{"formula": "an isolated pair of neutral P and S atoms", "case": "lowest electronic state found", "xc": "scalar-relativistic r²SCAN", "highest occupied orbital energy (0.4 Å apart) [eV]": -6.88, "highest occupied orbital energy (0.45 Å apart) [eV]": -5.78, "highest occupied orbital energy (0.5 Å apart) [eV]": -5.05, "highest occupied orbital energy (0.6 Å apart) [eV]": -5.29, "highest occupied orbital energy (0.7 Å apart) [eV]": -3.42, "highest occupied orbital energy (0.8 Å apart) [eV]": -2.18}
{"formula": "isolated Be⁰–Ne⁰ atom pair", "case": "energetically most favorable electronic state identified", "xc": "scalar-relativistic r²SCAN", "highest occupied orbital energy (0.6 Å apart) [eV]": -4.43, "highest occupied orbital energy (0.7 Å apart) [eV]": -4.47, "highest occupied orbital energy (0.8 Å apart) [eV]": -4.46, "highest occupied orbital energy (0.9 Å apart) [eV]": -4.45, "highest occupied orbital energy (1 Å apart) [eV]": -4.43, "highest occupied orbital energy (1.1 Å apart) [eV]": -4.43}
{"formula": "isolated K⁰–Bi⁰ atom pair", "case": "energetically most favorable electronic state identified", "xc": "scalar-relativistic r²SCAN", "highest occupied orbital energy (1.3 Å apart) [eV]": -4.04, "highest occupied orbital energy (1.4 Å apart) [eV]": -3.95, "highest occupied orbital energy (1.5 Å apart) [eV]": -3.87, "highest occupied orbital energy (1.6 Å apart) [eV]": -3.82, "highest occupied orbital energy (1.8 Å apart) [eV]": -3.75, "highest occupied orbital energy (2 Å apart) [eV]": -3.68}
{"formula": "isolated N⁰–W⁰ atom pair", "case": "energetically most favorable electronic state identified", "xc": "scalar-relativistic r²SCAN", "highest occupied orbital energy (0.5 Å apart) [eV]": -3.83, "highest occupied orbital energy (0.6 Å apart) [eV]": -3.86, "highest occupied orbital energy (0.7 Å apart) [eV]": -3.69, "highest occupied orbital energy (0.8 Å apart) [eV]": -2.76, "highest occupied orbital energy (0.9 Å apart) [eV]": -3.71, "highest occupied orbital energy (1 Å apart) [eV]": -4.08}
{"formula": "an isolated pair of neutral Zn and Lu atoms", "case": "lowest electronic state found", "xc": "scalar-relativistic r²SCAN", "highest occupied orbital energy (1.4 Å apart) [eV]": -3.93, "highest occupied orbital energy (1.5 Å apart) [eV]": -3.95, "highest occupied orbital energy (1.6 Å apart) [eV]": -3.96, "highest occupied orbital energy (1.8 Å apart) [eV]": -4.00, "highest occupied orbital energy (2 Å apart) [eV]": -3.68, "highest occupied orbital energy (2.2 Å apart) [eV]": -3.92}
{"formula": "isolated Co⁰–Pb⁰ atom pair", "case": "energetically most favorable electronic state identified", "xc": "scalar-relativistic r²SCAN", "highest occupied orbital energy (1.4 Å apart) [eV]": -3.94, "highest occupied orbital energy (1.5 Å apart) [eV]": -4.14, "highest occupied orbital energy (1.6 Å apart) [eV]": -3.74, "highest occupied orbital energy (1.8 Å apart) [eV]": -4.66, "highest occupied orbital energy (2 Å apart) [eV]": -4.83, "highest occupied orbital energy (2.2 Å apart) [eV]": -4.82}
{"formula": "isolated Ne⁰–V⁰ atom pair", "case": "energetically most favorable electronic state identified", "xc": "scalar-relativistic r²SCAN", "highest occupied orbital energy (0.4 Å apart) [eV]": -2.84, "highest occupied orbital energy (0.45 Å apart) [eV]": -4.22, "highest occupied orbital energy (0.5 Å apart) [eV]": -4.09, "highest occupied orbital energy (0.6 Å apart) [eV]": -3.32, "highest occupied orbital energy (0.7 Å apart) [eV]": -2.71, "highest occupied orbital energy (0.8 Å apart) [eV]": -4.04}
{"formula": "isolated B⁰–Cu⁰ atom pair", "case": "energetically most favorable electronic state identified", "xc": "scalar-relativistic r²SCAN", "highest occupied orbital energy (0.1 Å apart) [eV]": -6.41, "highest occupied orbital energy (0.125 Å apart) [eV]": -6.39, "highest occupied orbital energy (0.15 Å apart) [eV]": -6.47, "highest occupied orbital energy (0.2 Å apart) [eV]": -6.40, "highest occupied orbital energy (0.25 Å apart) [eV]": -6.28, "highest occupied orbital energy (0.3 Å apart) [eV]": -6.30}
{"formula": "isolated B⁰–K⁰ atom pair", "case": "energetically most favorable electronic state identified", "xc": "scalar-relativistic r²SCAN", "highest occupied orbital energy (0.3 Å apart) [eV]": -2.96, "highest occupied orbital energy (0.35 Å apart) [eV]": -3.18, "highest occupied orbital energy (0.4 Å apart) [eV]": -3.25, "highest occupied orbital energy (0.45 Å apart) [eV]": -3.23, "highest occupied orbital energy (0.5 Å apart) [eV]": -3.15, "highest occupied orbital energy (0.6 Å apart) [eV]": -3.98}
{"formula": "isolated Hf⁰–Bi⁰ atom pair", "case": "energetically most favorable electronic state identified", "xc": "scalar-relativistic r²SCAN", "highest occupied orbital energy (1.6 Å apart) [eV]": -4.43, "highest occupied orbital energy (1.8 Å apart) [eV]": -4.17, "highest occupied orbital energy (2 Å apart) [eV]": -4.43, "highest occupied orbital energy (2.2 Å apart) [eV]": -4.53, "highest occupied orbital energy (2.4 Å apart) [eV]": -4.62}
{"formula": "an isolated pair of neutral N and Kr atoms", "case": "lowest electronic state found", "xc": "scalar-relativistic r²SCAN", "highest occupied orbital energy (2.6 Å apart) [eV]": -7.75, "highest occupied orbital energy (2.8 Å apart) [eV]": -8.16, "highest occupied orbital energy (3 Å apart) [eV]": -8.44, "highest occupied orbital energy (3.25 Å apart) [eV]": -8.66}
{"formula": "an isolated pair of neutral Ni and Ta atoms", "case": "lowest electronic state found", "xc": "scalar-relativistic r²SCAN", "highest occupied orbital energy (0.8 Å apart) [eV]": -4.66, "highest occupied orbital energy (0.9 Å apart) [eV]": -4.50, "highest occupied orbital energy (1 Å apart) [eV]": -4.40, "highest occupied orbital energy (1.1 Å apart) [eV]": -4.28, "highest occupied orbital energy (1.2 Å apart) [eV]": -4.11, "highest occupied orbital energy (1.3 Å apart) [eV]": -3.87}